At the r2SCAN+rVV10 level, the band of the O-H stretch of hydrogen-bonded OH bonded to Al and Hf (one mode per cell) at the reacting site after the step O-H* + Hf(NMe2)4 → O-Hf(NMe2)3* + HNMe2 on AlN(10-10), with one OH on each top Al and one H on each top N (0.9 nm² cell) (remark: noisy force constants; the product may have lower forms) shows a Cartesian force constant between the bond's two atoms (along the bond) of 43.0 eV/Å².
At the PBEsol at r2SCAN's lattice level, a complex of Zr-site Sr and O-site N in monoclinic ZrO₂ (P2₁/c) (charge -1, at a 3-fold site of O, C1 symmetry, local vibrational mode: the only one, mainly a stretch of O-N) (remark: its lab check passed, but had no case like this; may lie within the host's longitudinal optical band) shows a harmonic wavenumber of 860 cm-1.
According to r2SCAN+rVV10, one Ne atom in TiSi₂O₆ glass (remark: not checked against measurements; a learned potential made the glass) has a barrier to permeation (highest point of the easiest path through the glass, relative to the free gas, median over 5 cells) of 0.36 eV and a barrier to permeation with zero-point energy (highest point of the easiest path through the glass, relative to the free gas, median over 5 cells) of 0.39 eV.
According to r2SCAN+rVV10, wurtzite AlN with Fe on 16.7% of the cation sites (stress-free, one quasi-random Al40Fe8N48 cell, uniform polarization reversal through the layered hexagonal structure) (remark: an electronic state is unsure) has a volume per cation site (at the transition state) of 20.07 Å³, a c/a ratio (at the transition state) of 1.308 and a theoretical band gap (at the transition state) of 0.6 eV.
According to ωB97X-D3(BJ), the transition state of the gas-phase protolysis SiH(N(CH3)2)3 + PH3 → CH3N(CH3)SiH(PH2)N(CH3)CH3 + HN(CH3)2 (singlet-state reaction) has a magnitude of the imaginary frequency of 161 cm-1 and a total Hirshfeld charge on the first reactant's atoms of 0.36 e.
At the HSE level, Ga-site Bi in monoclinic Ga₂O₃ (Ga site type: 6 × O at mean 2.00 Å, spin polarization 0 μB at q = +2 and 1 μB at q = +1) (remark: the host also self-traps holes; such energies were too low in their lab check) shows a vertical emission energy if radiative (hole capture at charge +1) of 0.84 eV and a vertical photoionization energy (hole release from charge +2) of 3.26 eV.
According to r2SCAN ΔSCF on r2SCAN+rVV10 geometries, a C atom (bonded to 3 H and N) of intact adsorbed MeNH2 on O-precovered Ru(0001) (0.25 ML, hcp sites, 2×2) (surface coverage 0.99 nm⁻²) (remark: not checked against measurements) has a core-level C 1s binding-energy shift (relative to C bonded to 3 H and N in gaseous MeNH2, after adding the adsorbate-free surface's work function) of -0.73 eV, an initial-state part of the C 1s shift (relative to C bonded to 3 H and N in gaseous MeNH2, after adding the adsorbate-free surface's work function) of 1.58 eV and a final-state (screening) part of the C 1s shift (relative to C bonded to 3 H and N in gaseous MeNH2, after adding the adsorbate-free surface's work function) of -2.31 eV.
At the transition-state theory on PBEsol level, a lone Ru adatom at a square-microfaceted A step on Pd(111) (remark: the same calculation in r2SCAN+rVV10 missed its lab check on barriers; the adatom is metastable, as it's lower once it enters or rearranges the surface) shows a rate per path of hopping along the step's foot (25 °C) of 2.2 s⁻¹, a rate per path of hopping along the step's foot (100 °C) of 660 s⁻¹, a rate per path of hopping along the step's foot (250 °C) of 430000 s⁻¹ and a rate per path of hopping along the step's foot (400 °C) of 1.6e+07 s⁻¹.
At the HSE06 ΔSCF on r2SCAN+rVV10 geometries level, a Zr atom (bonded to 4 Cl, and to 2 As and Ga of the surface) of intact adsorbed ZrCl4 on clean (110)-oriented GaAs surface (surface coverage 0.74 nm⁻²) (remark: its lab check passed, but had no case like this; its calibration, in a metal, may not carry over; less sure, as electrons probably drifted into a level that the hole pulls down; less sure for a transition metal in a compound) shows a core-level Zr 3d5/2 binding energy (from the vacuum level of the adsorbate-free surface, calibrated to one measured line) of 187.07 eV.
According to PBEsol on r2SCAN geometries, Nb-site Co in tetragonal Al₃Nb (I4/mmm) (remark: not checked against measurements) has a solution energy (against bulk Co and bulk Nb) of 1.55 eV.
At the LAK on r2SCAN geometries level, a Ga atom (neighbours O at 1.83, 1.86, 2.08 and 2.11 Å; H at 1.54 Å; nearest metal In at 3.20 Å; 1.54 Å from the defect) at an O vacancy holding two H (charge 0; as two H on metals; the missing O was bonded to 1 In and 2 Ga; nearest metals Ga at 1.9 Å, Ga at 2.0 Å, In at 2.5 Å, In at 3.1 Å and In at 3.3 Å) in amorphous indium gallium oxide with an atomic In:Ga ratio of 2:1 (remark: such values missed their lab check; a learned potential made the glass) shows a quadrupole coupling C_Q of ⁷¹Ga of -35.4 MHz and a field-gradient asymmetry η of 0.68.
According to HSE06 on r2SCAN geometries, an O atom (neighbours Ga at 1.79 Å (which has 3 O), Ga at 1.92 Å (5 O), Ga at 2.02 Å (5 O); 3.16 Å from the defect) at an O vacancy with one H 2.2 Å away (charge 0; as H on metal; the missing O was bonded to 2 Ga and 1 Zn; the metals nearest to the vacant site are Ga at 1.8 Å, Ga at 2.0 Å, Zn at 2.4 Å, Ga at 3.1 Å and Ga at 3.1 Å) in amorphous Ga-Zn oxide (Ga:Zn = 5:1) (remark: a learned potential made the glass; this form is never the stable one in HSE06) has a net s spin on the atom (in its PAW sphere) of 0.004 electrons and a net p spin on the atom (in its PAW sphere) of 0.080 electrons.